When KTlReCl6 (space group P-31c) is calculated with r2SCAN+rVV10, the total magnetic moment per atom is 0.0 Bohr magnetons per atom.
When YbP5O14 (space group C2/c) is calculated with r2SCAN meta-GGA, the total magnetic moment per atom is 0.1 Bohr magnetons per atom.
We ran r2SCAN meta-GGA on K2Mg3AcF12 (space group R-3m) and found that its total magnetic moment per atom is 0.1 Bohr magnetons per atom.
We ran r2SCAN+U on Rb3Sr2NpO6 (space group C2/m) and found that its total magnetic moment per atom is 0.2 Bohr magnetons per atom.
We ran r2SCAN+U on Ba2FeV2O8(OH) (space group P2_1/m) and found that its total magnetic moment per atom is 0.0 Bohr magnetons per atom.
We ran r2SCAN meta-GGA on LuFe4Ge2 (space group P4_2/mnm) and found that its total magnetic moment per atom is 1.4 Bohr magnetons per atom.
We ran r2SCAN meta-GGA on Ti3NbIn2 (space group P-3m1) and found that its total magnetic moment per atom is 0.0 Bohr magnetons per atom.
We ran r2SCAN meta-GGA on Ba2PuAmO6 (space group Fm-3m) and found that its total magnetic moment per atom is 0.0 Bohr magnetons per atom.
When Fe3Pd5 (space group Cmmm) is calculated with r2SCAN meta-GGA, the total magnetic moment per atom is 1.4 Bohr magnetons per atom.
When VCrB3 (space group Cmcm) is calculated with r2SCAN meta-GGA, the total magnetic moment per atom is 0.0 Bohr magnetons per atom.
We ran r2SCAN meta-GGA on CePtGa3 (space group I4mm) and found that its total magnetic moment per atom is 0.0 Bohr magnetons per atom.
When MnIn4 (space group Im-3m) is calculated with r2SCAN meta-GGA, the total magnetic moment per atom is 0.0 Bohr magnetons per atom.
We ran r2SCAN meta-GGA on Cu2InIrO6 (space group C2/c) and found that its total magnetic moment per atom is 0.0 Bohr magnetons per atom.
We ran r2SCAN+U on MnFe3Cr2(PO4)6 (space group P1) and found that its total magnetic moment per atom is 0.0 Bohr magnetons per atom.
When Mn2RuSi (space group Pmm2) is calculated with r2SCAN meta-GGA, the total magnetic moment per atom is 0.0 Bohr magnetons per atom.
We ran r2SCAN meta-GGA on MnNiP (space group Pnma) and found that its total magnetic moment per atom is 0.0 Bohr magnetons per atom.
We ran r2SCAN meta-GGA on Mg3TiCo2 (space group Fd-3m) and found that its total magnetic moment per atom is 0.0 Bohr magnetons per atom.
We ran r2SCAN+U on Rb2NiPd3F12 (space group C2) and found that its total magnetic moment per atom is 0.0 Bohr magnetons per atom.
We ran r2SCAN meta-GGA on CaFeB4 (space group Pbam) and found that its total magnetic moment per atom is 0.0 Bohr magnetons per atom.
We ran r2SCAN meta-GGA on Y4Mg (space group R-3m) and found that its total magnetic moment per atom is 0.2 Bohr magnetons per atom.
We ran r2SCAN meta-GGA on Ni2Rh4GaAl (space group P4/mmm) and found that its total magnetic moment per atom is 0.5 Bohr magnetons per atom.
When Y2MgMnO6 (space group C2/m) is calculated with r2SCAN+U, the total magnetic moment per atom is 0.0 Bohr magnetons per atom.
When TiCd (space group P4/nmm) is calculated with r2SCAN meta-GGA, the total magnetic moment per atom is 0.0 Bohr magnetons per atom.
We ran r2SCAN meta-GGA on YCoNiGa2 (space group I-4m2) and found that its total magnetic moment per atom is 0.0 Bohr magnetons per atom.
We ran r2SCAN meta-GGA on Zr3Fe8Ir (space group R3m) and found that its total magnetic moment per atom is 1.5 Bohr magnetons per atom.
When MgCoNiSn (space group F-43m) is calculated with r2SCAN meta-GGA, the total magnetic moment per atom is 0.4 Bohr magnetons per atom.
We ran r2SCAN meta-GGA on Ca3LaNi8 (space group R3m) and found that its total magnetic moment per atom is 0.1 Bohr magnetons per atom.
When Ba3SrPt2O9 (space group P-3m1) is calculated with r2SCAN meta-GGA, the total magnetic moment per atom is 0.1 Bohr magnetons per atom.
When TiFeAl (space group Pnma) is calculated with r2SCAN meta-GGA, the total magnetic moment per atom is 0.3 Bohr magnetons per atom.
When SrSc5Al3 (space group P63/mcm) is calculated with r2SCAN meta-GGA, the total magnetic moment per atom is 0.2 Bohr magnetons per atom.
We ran r2SCAN meta-GGA on TiAuSn (space group P6_3mc) and found that its total magnetic moment per atom is 0.0 Bohr magnetons per atom.
When CuHgPu2O8 (space group P2/m) is calculated with r2SCAN+U, the total magnetic moment per atom is 0.0 Bohr magnetons per atom.